Simulation summary

Crystal & Space group & System & Functional & Remark & Result \\
\hline
Ta$_{2}$WRu & Fm$\bar{3}$m & - & M06-SX & - & volume 16.3 Å³/atom \\
Rb$_{2}$LiYI$_{6}$ & Fm$\bar{3}$m & - & DFT (PBEsol) & without LO-TO splitting & highest phonon wavenumber at q = 0 (without LO–TO splitting) 218 1/cm \\
AlBAs2 & P-4m2 & -0.75% biaxial strain in the (001) plane & r²SCAN+D3(BJ) & - & strain energy per atom 1.219 meV per atom; mean in-plane stress σ$_{∥}$ (positive = tensile) -1.456 GPa \\
ordered InP$_{0.2}$As$_{0.6}$Sb$_{0.2}$ & Imm2 & - & GFN1-xTB (tight binding) & - & lowest ω$_{opt}$(Γ) (< 0 if imaginary) -26.22 1/cm \\